Computed values

[vdW-DF-C09] rhombohedral InSbSeTe₂ (R3m): average volume per atom = 29.8 A^3/atom
[r²SCAN] tetragonal ordered Sn₀.₅Si₀.₅C (P-4m2): average volume per atom = 13.0 A^3/atom